Simulation summary

Formula	Symmetry	System	Functional	Remark	Result
manganese cobalt germanide Mn₂CoGe	P4/mmm, no. 123	-	HSE03	doubtful: it relaxed to a cell whose proportions differ from the given one's by over 8%	D(E) averaged from about 0.2 eV below to about 0.2 eV above EF 0.333 states/eV per atom; spin polarization near the Fermi level -18.91 %; largest local spin magnetic moment μ_spin 4.206 μ_B
Ti-Pt-In compound Ti₆PtIn	Pm3̄, no. 200	P = 6 GPa	GGA-PBEsol	-	D(E) averaged from about 0.2 eV below to about 0.2 eV above EF 1.169 states/eV per atom
FeZnSn2O6	R3	-	TASK	-	D(E) averaged from about 0.2 eV below to about 0.2 eV above EF 0.489 states/eV per atom; spin polarization near the Fermi level -95.70 %; largest local spin magnetic moment μ_spin 3.813 μ_B
Ru-Co-Ag compound RuCo₄Ag₃	Pmmm, no. 47	at the lattice parameters of RuCo₄Ni₃	r²SCAN	-	D(E) averaged from about 0.2 eV below to about 0.2 eV above EF 0.577 states/eV per atom; spin polarization near the Fermi level -43.50 %; largest local spin magnetic moment μ_spin 1.783 μ_B
Eu1 Se1 Sn1 Te1	I4̄m2, no. 119	-	GGA-PBEsol	-	D(E) averaged from about 0.2 eV below to about 0.2 eV above EF 1.686 states/eV per atom; spin polarization near the Fermi level 95.85 %; largest local spin magnetic moment μ_spin 6.576 μ_B
Fe-Pt-Cu-Ag compound Fe₂Pt₆CuAg	Cm, no. 8	-	GGA-PBEsol	-	D(E) averaged from about 0.2 eV below to about 0.2 eV above EF 0.746 states/eV per atom; spin polarization near the Fermi level -34.97 %; largest local spin magnetic moment μ_spin 3.033 μ_B
Ti2Cu3Ni	Cmmm	on the lattice of Ti2Cu3Al	HSE	-	D(E) averaged from about 0.2 eV below to about 0.2 eV above EF 0.455 states/eV per atom; spin polarization near the Fermi level 1.27 %; largest local spin magnetic moment μ_spin 1.042 μ_B
B4 Co1 Fe2 La2 Pt1	C222, no. 21	uniaxially strained by +1.5% along [001], zero transverse strain	r²SCAN	-	D(E) averaged from about 0.2 eV below to about 0.2 eV above EF 0.445 states/eV per atom; strain energy per atom 3.117 meV/atom; uniaxial stress (+ tensile, − compressive) 4.729 GPa
nickel zinc germanide Ni₆ZnGe	P6̄m2, no. 187	-	GGA-PBEsol	-	D(E) averaged from about 0.2 eV below to about 0.2 eV above EF 1.076 states/eV per atom; spin polarization near the Fermi level -37.15 %; largest local spin magnetic moment μ_spin 0.183 μ_B
gold germanide Au₃Ge	Pm3̄m, no. 221	-	LDA	-	D(E) averaged from about 0.2 eV below to about 0.2 eV above EF 0.289 states/eV per atom; mean Fermi speed 9.013 10⁵ m/s; relative energy E_rel (reference: Pmmn structure) 51.58 meV/atom
Ta-Pd-Al compound TaPd₆Al	P4/mmm, no. 123	ε_[001] = +2%, uniaxial	r²SCAN	-	D(E) averaged from about 0.2 eV below to about 0.2 eV above EF 0.134 states/eV per atom; strain energy per atom 3.473 meV/atom; uniaxial stress (+ tensile, − compressive) 3.784 GPa
Co3 Ge3 Mo1 Si1	P1, no. 1	P = 2.5 GPa	r²SCAN	-	D(E) averaged from about 0.2 eV below to about 0.2 eV above EF 0.755 states/eV per atom
Sr2FeMoO6	P4/mmm	-	GGA-PBEsol	-	D(E) averaged from about 0.2 eV below to about 0.2 eV above EF 0.293 states/eV per atom; spin polarization near the Fermi level -32.63 %; largest local spin magnetic moment μ_spin 3.356 μ_B
Sr-Ca-Ag compound SrCa₄Ag₅	P4/mmm, no. 123	+1% equibiaxial strain in (001), other strain components zero	HISS	doubtful	D(E) averaged from about 0.2 eV below to about 0.2 eV above EF 0.586 states/eV per atom
Ag-Ni compound Ag₇Ni₃	C2/m, no. 12	-	N12	-	D(E) averaged from about 0.2 eV below to about 0.2 eV above EF 0.580 states/eV per atom
F4 Gd3 S2	I4/mmm, no. 139	-	WC	doubtful: the average over energy may be far from the value at the Fermi level itself, and can even change the other way	D(E) averaged from about 0.2 eV below to about 0.2 eV above EF 2.717 states/eV per atom